DFT results

1. Pd8BBi2 (C2/m, No. 12): r2SCAN interband imaginary permittivity ε″ at 0.5 eV 79, interband imaginary permittivity ε″ at 0.75 eV 49, interband imaginary permittivity ε″ at 1 eV 41, interband imaginary permittivity ε″ at 1.25 eV 31, interband imaginary permittivity ε″ at 1.5 eV 23, interband imaginary permittivity ε″ at 2 eV 16
2. Zr2AlC (R-3m): r2SCAN interband imaginary permittivity ε″ at 0.5 eV 21, interband imaginary permittivity ε″ at 0.75 eV 26, interband imaginary permittivity ε″ at 1 eV 26, interband imaginary permittivity ε″ at 1.25 eV 21, interband imaginary permittivity ε″ at 1.5 eV 19, interband imaginary permittivity ε″ at 2 eV 19
3. ZrGe (Cmcm, No. 63): r2SCAN interband imaginary permittivity ε″ at 3 eV 13, interband imaginary permittivity ε″ at 5 eV 12
4. Ba4RhCu2Zn (P-6m2): r²SCAN+rVV10 interband imaginary permittivity ε″ at 3 eV 4.9, interband imaginary permittivity ε″ at 5 eV 2.5